Computed values

Crystal  Space group  Theory  Result
monoclinic Co1 Np1 Rb1 Se3  P2₁/m  r2SCAN+rVV10  size of the spin moment per cobalt atom with spin-orbit interaction included 2.14 Bohr magnetons; total spin magnetic moment with spin-orbit coupling 0.20 μB per formula unit
tetragonal Al2 Pd5 Yb1  I4/mmm  r2SCAN meta-GGA  size of the spin moment per ytterbium atom with spin-orbit interaction included 0.38 Bohr magnetons
orthorhombic Fe3 Pt4 Rh1  Pmma  r2SCAN meta-GGA  size of the spin moment per iron atom with spin-orbit interaction included 3.32 Bohr magnetons; size of the spin moment per rhodium atom with spin-orbit interaction included 0.64 Bohr magnetons; size of the spin moment per platinum atom with spin-orbit interaction included 0.36 Bohr magnetons; total spin magnetic moment with spin-orbit coupling 11.55 μB per formula unit
trigonal Ca1 Cl6 In1 Pu1  P-31c  r2SCAN+U  size of the spin moment per plutonium atom with spin-orbit interaction included 4.56 Bohr magnetons; total spin magnetic moment with spin-orbit coupling 4.86 μB per formula unit
hexagonal Ce1 Pb1 Pd1  P-62m  r2SCAN meta-GGA  size of the spin moment per cerium atom with spin-orbit interaction included 1.01 Bohr magnetons; total spin magnetic moment with spin-orbit coupling 1.07 μB per formula unit
orthorhombic Cs2 Pt3 Se6 U1  Fmmm  r2SCAN+rVV10  size of the spin moment per uranium atom with spin-orbit interaction included 1.78 Bohr magnetons; total spin magnetic moment with spin-orbit coupling 1.90 μB per formula unit
Fe2Ti3Sn(PO4)6  P1  r2SCAN+U  size of the spin moment per iron atom with spin-orbit interaction included 3.51 Bohr magnetons; total spin magnetic moment with spin-orbit coupling 6.00 μB per formula unit
monoclinic I6 Np1 Pu1  C2/c  r2SCAN+rVV10  size of the spin moment per neptunium atom with spin-orbit interaction included 3.70 Bohr magnetons; size of the spin moment per plutonium atom with spin-orbit interaction included 4.78 Bohr magnetons; total spin magnetic moment with spin-orbit coupling 8.76 μB per formula unit